Calculated properties

La3In4Si (I4/mcm) by r²SCAN → volume-normalised absorption cross-section of a small spherical particle in water over 400–700 nm 19 μm²/μm³, volume-normalised absorption cross-section of a small spherical particle in water over 700–1350 nm 6.4 μm²/μm³